The (11-20) facet of rhombohedral GeSb2Se4 (R-3m, #166) (7.6 Å slab) was studied in DFT (r2SCAN) (remark: doubtful: it includes the strain energy of another functional's geometry), where its surface formation energy equals -0.38 J/m^2. The (010) facet of orthorhombic K2NaAlAs2 (Ibam, #72) (22.7 Å slab) was studied in DFT (PBE), where its mean nearest-neighbour distance equals 2.884 Å, its height difference between the highest and lowest nuclei in the film equals 20.37 Å and its minimum nearest-neighbour distance equals 2.558 Å. The (110) facet of tetragonal ordered Sc0.5Al0.5N (P4/mmm, #123) (17.2 Å slab) was studied in DFT (PBEsol), where its conduction band minimum below the vacuum level equals 2.66 eV. Zr substituting for Al (6-fold site) in YAl4N5 (C2/m) (1 in 24) was studied in DFT (r2SCAN), where its calculated largest energy gap near the Fermi level equals 2.130 eV and its calculated energy gap between occupied and unoccupied states equals 0.000 eV. The (111) facet of antifluorite diiridium phosphide (16.1 Å slab) was studied in DFT (LDA) (remark: doubtful), where its density of states within about 0.2 eV of the Fermi energy equals 0.357 states/eV per atom. rhombohedral ordered PbS0.5Se0.5 (R-3m, #166) was studied in PET-OMAD-S (machine-learned potential), where its volume equals 27.1 Å^3/atom. The (010) surface of ZrO2 (Pca21) (5.1 Å film) was studied in DFT (r2SCAN), where its ionization potential (IP) equals 7.51 eV. Within r2SCAN+D4, MgCdI4 (C2/m) (remark: doubtful) is found to have a reciprocal of the direction-averaged inverse hole effective mass of 0.894 m₀. Within DFT (r2SCAN), Ba2MnSnO6 (P-3m1) is found to have a largest local magnetic moment (spin contribution) of 2.896 μ_B. BiTiO3 (R-3c) was studied in optB86b-vdW, where its volume equals 12.1 Å^3/atom. tetragonal CuIn2O4 (I41/amd, #141) was studied in DFT (r2SCAN), where its density of states within about 0.4 eV of the Fermi energy equals 0.442 states/eV per atom, its spin polarisation of the electronic states near the Fermi level equals -96.58 % and its largest local magnetic moment (spin contribution) equals 0.643 μ_B. Within r2SCAN+rVV10, tetragonal Fe4Ni (I4/m, #87) (remark: doubtful: it includes the strain energy of another functional's geometry) is found to have an enthalpy of formation of -0.04 eV atom⁻¹.